DFT results

We ran r2SCAN + Boltzmann transport with a constant relaxation time on Li₂Sr₃ [P4₂/mnm, tetragonal] (r2SCAN-relaxed structure) (remark: this method missed its lab check on Hall coefficients for a constant mean free path; the structure isn't fully relaxed; the mean Hall coefficient's sign depends on the scattering that is assumed) and found that its ordinary weak-field Hall coefficient at 295 K (negative if electron-like) (field along a) is 4.89 ×10⁻¹⁰ m³/C, its ordinary weak-field Hall coefficient at 295 K (negative if electron-like) (field along c) is -10.9 ×10⁻¹⁰ m³/C and its ordinary weak-field Hall coefficient at 295 K (negative if electron-like) (averaged over directions) is -0.367 ×10⁻¹⁰ m³/C.
We ran r2SCAN + Boltzmann transport with a constant relaxation time on Ge₃LuNi [Cmmm, orthorhombic] (r2SCAN-optimized geometry with lattice parameters c < a < b) (remark: this method missed its lab check on Hall coefficients for a constant mean free path; a component's sign depends on the scattering that is assumed; so anisotropic that a polycrystal's value can lie far from the mean) and found that its ordinary weak-field Hall coefficient at 295 K (negative if electron-like) (field along a) is 1.35 ×10⁻¹⁰ m³/C, its ordinary weak-field Hall coefficient at 295 K (negative if electron-like) (field along b) is 2.36 ×10⁻¹⁰ m³/C, its ordinary weak-field Hall coefficient at 295 K (negative if electron-like) (field along c) is 1.32 ×10⁻¹⁰ m³/C and its ordinary weak-field Hall coefficient at 295 K (negative if electron-like) (averaged over directions) is 1.68 ×10⁻¹⁰ m³/C.
When Bi₅La₃Ti [P6₃/mcm, hexagonal] (r2SCAN-relaxed structure) is calculated with r2SCAN + Boltzmann transport with a constant mean free path (remark: this method missed its lab check; without dispersion, so weakly bound layers or chains may lie too far apart; the mean Hall coefficient's sign depends on the scattering that is assumed; so anisotropic that a polycrystal's value can lie far from the mean), the ordinary weak-field Hall coefficient at 295 K (negative if electron-like) (field along a) is 7.52 ×10⁻¹⁰ m³/C, the ordinary weak-field Hall coefficient at 295 K (negative if electron-like) (field along c) is -23.4 ×10⁻¹⁰ m³/C and the ordinary weak-field Hall coefficient at 295 K (negative if electron-like) (averaged over directions) is -2.80 ×10⁻¹⁰ m³/C.
When ClHLu [R-3m, rhombohedral] (r2SCAN-relaxed structure) is calculated with HSE06 + Boltzmann transport with a constant relaxation time (remark: the same calculation in r2SCAN missed its lab check on Hall coefficients for a constant mean free path; without dispersion, so weakly bound layers or chains may lie too far apart; a component's sign depends on the scattering that is assumed; so anisotropic that a polycrystal's value can lie far from the mean), the ordinary weak-field Hall coefficient at 295 K (negative if electron-like) (field along a) is -42.8 ×10⁻¹⁰ m³/C, the ordinary weak-field Hall coefficient at 295 K (negative if electron-like) (field along c) is 70.6 ×10⁻¹⁰ m³/C and the ordinary weak-field Hall coefficient at 295 K (negative if electron-like) (averaged over directions) is -5.03 ×10⁻¹⁰ m³/C.
When AlAu₂Hf₃ [Fd-3m, cubic] (r2SCAN-relaxed structure) is calculated with PBEsol + Boltzmann transport with a constant mean free path (remark: the same calculation in r2SCAN missed its lab check), the ordinary weak-field Hall coefficient at 295 K (negative if electron-like) is 6.36 ×10⁻¹⁰ m³/C.
When KCu4Se3 [P4/mmm] (r2SCAN structure) is calculated with r2SCAN + Boltzmann transport with a constant mean free path (remark: this method missed its lab check; so anisotropic that a polycrystal's value can lie far from the mean), the ordinary weak-field Hall coefficient at 295 K (negative if electron-like) (field along a) is 12.1 ×10⁻¹⁰ m³/C, the ordinary weak-field Hall coefficient at 295 K (negative if electron-like) (field along c) is 5.91 ×10⁻¹⁰ m³/C and the ordinary weak-field Hall coefficient at 295 K (negative if electron-like) (averaged over directions) is 10.0 ×10⁻¹⁰ m³/C.
When rock-salt SnAs [Fm-3m] (r2SCAN structure) is calculated with r2SCAN+SOC + Boltzmann transport with a constant mean free path (remark: the same calculation in r2SCAN missed its lab check), the ordinary weak-field Hall coefficient at 295 K (negative if electron-like) is -2.58 ×10⁻¹⁰ m³/C.
We ran r2SCAN + Boltzmann transport with a constant mean free path on CaNi4B [P6/mmm] (r2SCAN structure) (remark: this method missed its lab check; the bands' parts of the mean Hall coefficient nearly cancel, so unequal scattering could change even its sign) and found that its ordinary weak-field Hall coefficient at 295 K (negative if electron-like) (field along a) is -3.07 ×10⁻¹⁰ m³/C, its ordinary weak-field Hall coefficient at 295 K (negative if electron-like) (field along c) is 4.06 ×10⁻¹⁰ m³/C and its ordinary weak-field Hall coefficient at 295 K (negative if electron-like) (averaged over directions) is -0.695 ×10⁻¹⁰ m³/C.
We ran PBEsol + Boltzmann transport with a constant mean free path on YAgSn [P63mc] (r2SCAN structure) (remark: the same calculation in r2SCAN missed its lab check; the mean Hall coefficient's sign depends on the scattering that is assumed; so anisotropic that a polycrystal's value can lie far from the mean) and found that its ordinary weak-field Hall coefficient at 295 K (negative if electron-like) (field along a) is -26.4 ×10⁻¹⁰ m³/C, its ordinary weak-field Hall coefficient at 295 K (negative if electron-like) (field along c) is 5.62 ×10⁻¹⁰ m³/C and its ordinary weak-field Hall coefficient at 295 K (negative if electron-like) (averaged over directions) is -15.7 ×10⁻¹⁰ m³/C.
We ran PBEsol + Boltzmann transport with a constant relaxation time on Sb₄Zr₅ [P6₃/mcm, hexagonal] (r2SCAN-relaxed structure) (remark: the same calculation in r2SCAN missed its lab check on Hall coefficients for a constant mean free path; the mean Hall coefficient's sign depends on the scattering that is assumed; so anisotropic that a polycrystal's value can lie far from the mean) and found that its ordinary weak-field Hall coefficient at 295 K (negative if electron-like) (field along a) is -9.93 ×10⁻¹⁰ m³/C, its ordinary weak-field Hall coefficient at 295 K (negative if electron-like) (field along c) is 7.05 ×10⁻¹⁰ m³/C and its ordinary weak-field Hall coefficient at 295 K (negative if electron-like) (averaged over directions) is -4.27 ×10⁻¹⁰ m³/C.
We ran HSE06 + Boltzmann transport with a constant mean free path on CsCl-type IrSc (r2SCAN-relaxed structure) (remark: the same calculation in r2SCAN missed its lab check) and found that its ordinary weak-field Hall coefficient at 295 K (negative if electron-like) is -3.69 ×10⁻¹⁰ m³/C.
When PtCd [P4/mmm] (r2SCAN structure) is calculated with LAK + Boltzmann transport with a constant relaxation time (remark: the same calculation in r2SCAN missed its lab check on Hall coefficients for a constant mean free path; the mean Hall coefficient's sign depends on the scattering that is assumed), the ordinary weak-field Hall coefficient at 295 K (negative if electron-like) (field along a) is -0.512 ×10⁻¹⁰ m³/C, the ordinary weak-field Hall coefficient at 295 K (negative if electron-like) (field along c) is 1.03 ×10⁻¹⁰ m³/C and the ordinary weak-field Hall coefficient at 295 K (negative if electron-like) (averaged over directions) is 0.002 ×10⁻¹⁰ m³/C.
When LaMg2Cu9 [P63/mmc] (r2SCAN structure) is calculated with HSE06 + Boltzmann transport with a constant relaxation time (remark: the same calculation in r2SCAN missed its lab check on Hall coefficients for a constant mean free path), the ordinary weak-field Hall coefficient at 295 K (negative if electron-like) (field along a) is 1.76 ×10⁻¹⁰ m³/C, the ordinary weak-field Hall coefficient at 295 K (negative if electron-like) (field along c) is -6.54 ×10⁻¹⁰ m³/C and the ordinary weak-field Hall coefficient at 295 K (negative if electron-like) (averaged over directions) is -1.01 ×10⁻¹⁰ m³/C.
When TiPdGe [Pnma] (r2SCAN structure, axes b < a < c) is calculated with r2SCAN+SOC + Boltzmann transport with a constant relaxation time (remark: the same calculation in r2SCAN missed its lab check on Hall coefficients for a constant mean free path; its Fermi surface is small, so slight doping could change this greatly), the ordinary weak-field Hall coefficient at 295 K (negative if electron-like) (field along a) is -24.1 ×10⁻¹⁰ m³/C, the ordinary weak-field Hall coefficient at 295 K (negative if electron-like) (field along b) is 73.5 ×10⁻¹⁰ m³/C, the ordinary weak-field Hall coefficient at 295 K (negative if electron-like) (field along c) is 39.2 ×10⁻¹⁰ m³/C and the ordinary weak-field Hall coefficient at 295 K (negative if electron-like) (averaged over directions) is 29.6 ×10⁻¹⁰ m³/C.
When AlZr₂ [I4/mcm, tetragonal] (r2SCAN-relaxed structure) is calculated with HSE06 + Boltzmann transport with a constant relaxation time (remark: the same calculation in r2SCAN missed its lab check on Hall coefficients for a constant mean free path), the ordinary weak-field Hall coefficient at 295 K (negative if electron-like) (field along a) is 0.849 ×10⁻¹⁰ m³/C, the ordinary weak-field Hall coefficient at 295 K (negative if electron-like) (field along c) is 4.00 ×10⁻¹⁰ m³/C and the ordinary weak-field Hall coefficient at 295 K (negative if electron-like) (averaged over directions) is 1.90 ×10⁻¹⁰ m³/C.
When Heusler Pd2ScAl [Fm-3m] (r2SCAN structure) is calculated with PBEsol + Boltzmann transport with a constant relaxation time (remark: the same calculation in r2SCAN missed its lab check on Hall coefficients for a constant mean free path; the lattice has imaginary phonons at 295 K in one or more functionals), the ordinary weak-field Hall coefficient at 295 K (negative if electron-like) is 0.653 ×10⁻¹⁰ m³/C.
We ran r2SCAN + Boltzmann transport with a constant relaxation time on Ca₂LiSi₃ [Pnnm, orthorhombic] (r2SCAN-optimized geometry with lattice parameters c < a < b) (remark: this method missed its lab check on Hall coefficients for a constant mean free path; so anisotropic that a polycrystal's value can lie far from the mean; numerically unsure, as it hardly conducts in one direction) and found that its ordinary weak-field Hall coefficient at 295 K (negative if electron-like) (field along a) is 5.70 ×10⁻¹⁰ m³/C, its ordinary weak-field Hall coefficient at 295 K (negative if electron-like) (field along b) is 11.7 ×10⁻¹⁰ m³/C, its ordinary weak-field Hall coefficient at 295 K (negative if electron-like) (field along c) is 14.8 ×10⁻¹⁰ m³/C and its ordinary weak-field Hall coefficient at 295 K (negative if electron-like) (averaged over directions) is 10.7 ×10⁻¹⁰ m³/C.
When AsInPd₅ [P4/mmm, tetragonal] (r2SCAN-relaxed structure) is calculated with HSE06 + Boltzmann transport with a constant relaxation time (remark: the same calculation in r2SCAN missed its lab check on Hall coefficients for a constant mean free path; a component's sign depends on the scattering that is assumed), the ordinary weak-field Hall coefficient at 295 K (negative if electron-like) (field along a) is 2.93 ×10⁻¹⁰ m³/C, the ordinary weak-field Hall coefficient at 295 K (negative if electron-like) (field along c) is 3.62 ×10⁻¹⁰ m³/C and the ordinary weak-field Hall coefficient at 295 K (negative if electron-like) (averaged over directions) is 3.16 ×10⁻¹⁰ m³/C.
We ran PBEsol + Boltzmann transport with a constant relaxation time on L12 NbRu₃ (r2SCAN-relaxed structure) (remark: the same calculation in r2SCAN missed its lab check on Hall coefficients for a constant mean free path) and found that its ordinary weak-field Hall coefficient at 295 K (negative if electron-like) is 1.49 ×10⁻¹⁰ m³/C.
We ran HSE06 + Boltzmann transport with a constant mean free path on PtSiTi [Pnma, orthorhombic] (r2SCAN-relaxed structure, b < a < c) (remark: the same calculation in r2SCAN missed its lab check; a component's sign depends on the scattering that is assumed) and found that its ordinary weak-field Hall coefficient at 295 K (negative if electron-like) (field along a) is 15.2 ×10⁻¹⁰ m³/C, its ordinary weak-field Hall coefficient at 295 K (negative if electron-like) (field along b) is 136 ×10⁻¹⁰ m³/C, its ordinary weak-field Hall coefficient at 295 K (negative if electron-like) (field along c) is 67.7 ×10⁻¹⁰ m³/C and its ordinary weak-field Hall coefficient at 295 K (negative if electron-like) (averaged over directions) is 72.8 ×10⁻¹⁰ m³/C.
When trigonal Ge₂Sr (r2SCAN-relaxed structure) is calculated with LAK + Boltzmann transport with a constant relaxation time (remark: the same calculation in r2SCAN missed its lab check on Hall coefficients for a constant mean free path; the mean Hall coefficient's sign depends on the scattering that is assumed; so anisotropic that a polycrystal's value can lie far from the mean), the ordinary weak-field Hall coefficient at 295 K (negative if electron-like) (field along a) is 130 ×10⁻¹⁰ m³/C, the ordinary weak-field Hall coefficient at 295 K (negative if electron-like) (field along c) is 40.4 ×10⁻¹⁰ m³/C and the ordinary weak-field Hall coefficient at 295 K (negative if electron-like) (averaged over directions) is 100 ×10⁻¹⁰ m³/C.
We ran r2SCAN+SOC + Boltzmann transport with a constant relaxation time on Ni3Sn-type Al₃La [P6₃/mmc, hexagonal] (r2SCAN-relaxed structure) (remark: the same calculation in r2SCAN missed its lab check on Hall coefficients for a constant mean free path; the mean Hall coefficient's sign depends on the scattering that is assumed; so anisotropic that a polycrystal's value can lie far from the mean) and found that its ordinary weak-field Hall coefficient at 295 K (negative if electron-like) (field along a) is 4.98 ×10⁻¹⁰ m³/C, its ordinary weak-field Hall coefficient at 295 K (negative if electron-like) (field along c) is 2.58 ×10⁻¹⁰ m³/C and its ordinary weak-field Hall coefficient at 295 K (negative if electron-like) (averaged over directions) is 4.18 ×10⁻¹⁰ m³/C.
We ran LAK + Boltzmann transport with a constant mean free path on NaSi6 [Cmcm] (r2SCAN structure, axes a < b < c) (remark: the same calculation in r2SCAN missed its lab check; so anisotropic that a polycrystal's value can lie far from the mean) and found that its ordinary weak-field Hall coefficient at 295 K (negative if electron-like) (field along a) is -13.4 ×10⁻¹⁰ m³/C, its ordinary weak-field Hall coefficient at 295 K (negative if electron-like) (field along b) is -4.99 ×10⁻¹⁰ m³/C, its ordinary weak-field Hall coefficient at 295 K (negative if electron-like) (field along c) is 0.177 ×10⁻¹⁰ m³/C and its ordinary weak-field Hall coefficient at 295 K (negative if electron-like) (averaged over directions) is -6.08 ×10⁻¹⁰ m³/C.
We ran LAK + Boltzmann transport with a constant mean free path on Al₉Rh₂ [P2₁/c, monoclinic] (r²SCAN geometry, a < b < c setting) (remark: the same calculation in r2SCAN missed its lab check) and found that its ordinary weak-field Hall coefficient at 295 K (negative if electron-like) (averaged over directions) is 4.81 ×10⁻¹⁰ m³/C.